Calculated properties

- BaSrCaMoO₆ in F4̄3m: PET-MAD-S 1.6 (machine-learned potential) lowest zone-centre optic mode frequency (negative when imaginary) -161.4 cm-1